DFT results

cubic magnesium oxide in Fm-3m, No. 225, N(i) diffusion, path: the lowest for long-range travel, charge +1 by HSE (remark: not checked against measurements) => migration energy barrier 2.65 eV, ΔV_m (> 0 if the migration barrier rises under compression) -0.3 Å³
monoclinic HfO2 in P21/c, interstitial F next to interstitial H, net spin 0 μB at charge 0 and 1 μB at charge -1 by r²SCAN (remark: one charge is never the lowest (negative U); one charge would lose its carrier to a band; the host also self-traps holes; such values missed their lab check) => luminescence band width at 0 K for capture of a hole by the defect with charge -1 0.51 eV
adsorbed AlBr2 on the Al-terminated γ-TiAl(110) surface by RPBE//rev-vdW-DF2 (remark: the same calculation in rev-vdW-DF2 missed its lab check) => formation energy relative to Al(s), HBr(g) and H2(g) -3.05 eV
Ir(CH2CHCH2)(CO)2* dissociation into Ir(CH2CHCH2)(CO)* and CO* on the Al/Ir-terminated IrAl(110) surface by RPBE//rev-vdW-DF2 (remark: this method puts whole depositions too far uphill) => reaction energy relative to isolated adsorbed species, without coadsorbate interactions -0.58 eV
gaseous BBr3 by PBE0-D3(BJ) => coordination bond length B-Br, central atom to ligand 1.894 Å, IAO atomic charge at the B center -0.05 e, Bader partial charge on the B centre 1.67 e
Si0.5Ge0.5(100)-2×1 capped with one F per dimer atom, etch step (*Ge)SiF3 + *Ge-F → *Ge + *Ge + SiF4(g) (SiF4 leaving, with a neighbour's F; once the site has reacted with 2 F2), starting geometry around one Si atom: Si-F bonds of 1.56, 1.59 and 1.59 Å, Si-Ge bond of 2.36 Å, in a cell of 1.22 nm² by transition-state theory on HSE06-D3(BJ)//r2SCAN+rVV10 with a ωB97M-V cluster correction (remark: r2SCAN+rVV10 missed its lab check on barriers; one random arrangement of the alloy) => log10(k [s⁻¹]) of the activated step at 25 °C 1.8, log10(k [s⁻¹]) of the activated step at 250 °C 6.6, log10(k [s⁻¹]) of the activated step at 600 °C 9.1
interstitial H near the interface of SiO2 on the polar faces of 4H-SiC, 4.1 Å into the amorphous SiO2 from interface 2, the C face, (000-1), of 4H-SiC against SiO2, bonded to 1 O at charge +1, bonded to 1 Si at charge -1 by r²SCAN (remark: one site in one model; the same calculation in HSE06 missed its lab check) => spacing of the (q/q−1) and (q+1/q) charge transition levels, U_eff = ε(q/q−1) − ε(q+1/q), at q = 0 -0.82 eV
the gas-phase dissociative electron attachment e⁻ + SnH3(NMe2) → SnH2(NMe2) + H⁻ by r2SCAN-D4//ωB97X-D3(BJ) (remark: not checked against measurements) => thermochemical threshold E_th(0 K) 2.11 eV
Ge(110) surface with all other surface sites capped by H, reaction P(SiH3)3(g) → P(SiH3)2* + SiH3* (dissociative adsorption) at two bonded surface atoms (bare Ge and bare Ge), lateral cell area of 1.36 nm² by r2SCAN+rVV10 => R(P-Ge) in the transition-state geometry, new bond 2.39 Å, R(Si-Ge) in the transition-state geometry, new bond 2.70 Å, R(P-Si) in the transition-state geometry, bond broken 2.48 Å, lower bound on the imaginary vibrational wavenumber of the transition state 145 cm^-1
fluorinated (0001)-oriented alpha-phase Al2O3, fluorine areal density 15.3×10¹⁴ cm⁻², reaction Al(CH3CN)* + 3 F* → Al vacancy + AlF3(CH3CN)(g) at a top Al atom (originally bonded to 3 O and 3 F), A = 1.37 nm² per surface cell by r2SCAN+rVV10 (remark: not checked against measurements; a state may be metastable) => ΔE_des of the etch product 2.23 eV
the gas-phase reaction TiCp(OMe)3 + NH3 → TiCp(NH2)(OMe)2 + MeOH by transition-state theory on ωB97M(2)//PBE0-D3(BJ) (remark: not checked against measurements; the barrier from the reactants' complex may be much higher) => log10 of the pseudo-first-order rate coefficient (s⁻¹) at 200 °C under 100 Pa of the co-reactant -6.3, log10 of the pseudo-first-order rate coefficient (s⁻¹) at 300 °C under 100 Pa of the co-reactant -4.8, log10 of the pseudo-first-order rate coefficient (s⁻¹) at 400 °C under 100 Pa of the co-reactant -3.8
splitting of surface-bound C2H5 into surface-bound CH3 and CH2 on the nitrogen-terminated (10-11) face of the epsilon phase of TaN by optB88-vdW//rev-vdW-DF2 (remark: not checked against measurements) => reaction energy relative to isolated adsorbed species, without coadsorbate interactions -0.47 eV
W in place of one Co atom 0.9 Å below the Co/Si-terminated CoSi(100) surface by BEEF-vdW on rescaled rev-vdW-DF2 geometries (remark: the same calculation in rev-vdW-DF2 missed its lab check on pure metals) => segregation energy ΔE_seg referenced to a like site 4.3 Å beneath the surface (negative values favour this site) -0.81 eV
single Hf adatom on a free-standing pristine InSe monolayer by r2SCAN+rVV10 (remark: this method missed its lab check; the atom pulls one of the sheet's from its place) => E_TS − E_free atom for penetration through the sheet -3.38 eV, saddle-point energy for Hf permeation through the sheet, relative to bulk Hf 3.31 eV
cubic tungsten in Im-3m, No. 229, unsupported (110) film with a thickness of 0.9 nm, made, d = 4 ML, current parallel to [1-1-1], T = 300 K by RPBE on rescaled r2SCAN geometries (remark: not checked against measurements) => G_ball/W (ΔE_F = -0.2 eV) 15.4 G₀/nm, G_ball/W (ΔE_F = -0.1 eV) 15.4 G₀/nm, G_ball/W (ΔE_F = +0.1 eV) 15.7 G₀/nm, G_ball/W (ΔE_F = +0.2 eV) 17.0 G₀/nm
amorphous In-Ga-Zn oxide (In:Ga:Zn = 1:4:1), In atom (neighbours O at 2.07, 2.08, 2.12, 2.20 and 2.31 Å; nearest metal Zn at 2.89 Å; 4.87 Å from the defect) at an O vacancy (charge +1; the missing O was bonded to 1 In and 2 Ga; nearest metals Ga at 1.7 Å, In at 2.2 Å, Ga at 2.7 Å, In at 3.4 Å and Ga at 3.4 Å) by r²SCAN (remark: a learned potential made the glass; this form is never the stable one in HSE06) => s-projected atomic spin population (PAW sphere) 0.003 electrons, p-electron spin moment of the atom within its PAW sphere 0.000 electrons, n_d↑ − n_d↓ in the atom's PAW sphere 0.000 electrons
wurtzite Al0.75Sc0.25N alloyed with Zn and Hf at 8.33% and 8.33% of the cation sites, respectively, zero stress, one Al28Sc12Hf4Zn4N48 special quasirandom structure (SQS), single-domain by r²SCAN (remark: the same calculation in r2SCAN+rVV10 missed its lab check) => d33 piezoelectric coefficient 21.5 pm/V, d31 piezoelectric coefficient -7.9 pm/V, d15 piezoelectric coefficient -2.7 pm/V, film piezoelectric modulus d33,f under substrate clamping, along c 11.71 pm/V
anatase TiO2 with 1 Sc for Ti and 1 Cl for O in 8 formula units, lowest arrangement found, stress-free, space group P1 by r2SCAN+rVV10 (remark: not checked against measurements) => mean distance between titanium and its coordinating neighbours 1.942 Å, Ti-site ECoN 5.5, mean distance between scandium and its coordinating neighbours 2.089 Å, Sc-site ECoN 5.8
gas-phase ion-pair formation e⁻ + EtSH → CH2CH2SH⁺ (rearranged) + H⁻ + e⁻, parent molecule: ethanethiol by CCSD(T)//ωB97X-D3(BJ) (remark: not checked against measurements) => thermochemical threshold E_th(0 K) 10.26 eV
low-density a-InGaZnO4 model with ρ = 5.24 g·cm⁻³, O atom (bonded to 2 In and 1 Zn; 2.51 Å from the defect) at interstitial H (charge -1; as a hydroxyl; nearest metals Ga at 2.4 Å, Zn at 2.5 Å, Zn at 2.5 Å, In at 2.6 Å and In at 3.1 Å) by HSE06 on r2SCAN geometries (remark: such values missed their lab check; a learned potential made the glass; metals trap two of the electrons, and in HSE06 such forms are almost never as stable as charge +1; includes a lasting rearrangement of the glass; the sign means little, as η is near 1) => C_Q (e²qQ/h) of ¹⁷O 3.84 MHz
bixbyite In2O3 in Ia-3, C on O's site next to C on O's site, in its lowest form at each charge by HSE (remark: not checked against measurements) => lowest principal elastic dipole moment at charge +2 and E_F = E_v (positive sign: defect expands the lattice) 5.6 eV, elastic dipole P_mid (intermediate eigenvalue, positive for outward expansion of the crystal), charge +2, E_F = VBM 12.1 eV, largest eigenvalue of the defect force-dipole tensor at charge +2, with the Fermi level at the valence band edge (positive when the defect expands the lattice) 16.7 eV
polar orthorhombic (Pca21) Hf0.5Zr0.5O2 with Sc on 6.25% of the cation sites and compensating vacancies on 1.56% of the O sites, ε = +1% (biaxial), (001) film, Hf15Zr15Sc2O63 SQS supercell, uniform P reversal along the tetragonal-mediated path by r2SCAN+rVV10 => average relative displacement of anions and cations on polarization reversal 0.526 Å, effective charge per anion over the polarisation reversal path -1.92 e
near-surface F diffusion into the Si-terminated (112) slab of tetragonal MoSi2, fluorine at 1.2 atoms per nm², moving from its lowest energy minimum at depths up to 2.15 Å to its lowest at depths of 2.15 to 4.3 Å by r2SCAN+rVV10 on rescaled rev-vdW-DF2 geometries (remark: not checked against measurements; a host atom moved far off its site) => overall activation barrier E_a (not ZPE-corrected) 3.06 eV
Ru(0001) slab with an ordered (2×2) overlayer of O adatoms in threefold hcp positions (¼ monolayer), reacted O2 (split into 2 × O (on Ru)), adsorbed at an areal density of 0.99/nm² by r2SCAN on r2SCAN+rVV10 geometries (remark: other products may be lower) => work function Φ of the adsorbate/substrate system 5.60 eV
gas-phase reaction ZnH2 + H2S → ZnH(SH) + H2 by r2SCAN-D4//PBE0-D3(BJ) (remark: not checked against measurements; the barrier from the reactants' complex may be much higher) => Δ‡H (one step, 298 K, from separated reactants) 37.9 kJ mol⁻¹
cubic iridium in Fm-3m, No. 225, vacancy-mediated jump of one Fe solute atom into an adjacent vacant Ir site, 2.72 Å hop along (0, 0.5, 0.5) in fractional coordinates by RPBE (remark: not checked against measurements) => migration barrier 1.25 eV
an isolated pair of neutral Ca and La atoms, lowest electronic state found, the interaction energy over the bare nuclei's repulsion by scalar-relativistic r2SCAN (remark: not checked against measurements; r2SCAN's free La atom has a configuration that isn't the lowest in CCSD(T)) => φ(r = 1.6 Å) 0.00183, φ(r = 1.8 Å) 0.000962, φ(r = 2 Å) 0.000462, φ(r = 2.2 Å) 0.000197, φ(r = 2.4 Å) 5.72e-05, φ(r = 2.6 Å) -4.14e-05
a-InGaZnO (In:Ga:Zn = 1:3:2), In atom (neighbours O at 2.06, 2.07, 2.07, 2.24 and 2.36 Å; nearest metal Ga at 3.05 Å; 3.46 Å from the defect) at an O vacancy (charge +1; the missing O was bonded to 1 In, 1 Ga and 1 Zn; nearest metals Ga at 1.7 Å, Zn at 2.0 Å, In at 2.5 Å, Ga at 3.1 Å and In at 3.5 Å) by LAK on r2SCAN geometries (remark: a learned potential made the glass; this form is never the stable one in HSE06) => s-projected atomic spin population (PAW sphere) -0.002 electrons, p-electron spin moment of the atom within its PAW sphere -0.003 electrons, n_d↑ − n_d↓ in the atom's PAW sphere 0.000 electrons
β-Si3N4(0001) with 6.0 Si-H and 6.0 NH per nm², etch step (*N)2(*NH)SiH + HF(g) + H2O(g) → (*N)2(*NH)SiF + H2(g) + H2O(g) (HF replacing H, with H2O as the proton's relay), 1.50 nm² cell by r2SCAN+rVV10 => difference in zero-point energy between the transition state and the adsorbed state (TS minus adsorbed) -0.07 eV, ZPVE correction to the saddle-point energy relative to isolated reactants 0.13 eV, zero-point contribution to E_coads of both molecules before reaction 0.19 eV, difference in zero-point vibrational energy between the separated products and the separated reactants -0.13 eV
gaseous LaH, name: lanthanum monohydride by B2GP-PLYP-D3(BJ)//ωB97X-D3(BJ) (remark: not checked against measurements) => ionization energy (adiabatic) 5.56 eV
gaseous IrF6, name: iridium hexafluoride by ωB97M-V without VV10//ωB97X-D3(BJ) (remark: not checked against measurements) => isotropic static electronic polarizability 7.94 Å³
ceria (CeO2) in Fm-3m, Sc on Ce's site by r²SCAN (remark: this charge state isn't settled) => Bader charge of the Sc atom in charge state +3 2.13 e